DFT results

[r²SCAN+rVV10] Rb2CrBr4 (P21/c): atomic volume = 34.1 A^3/atom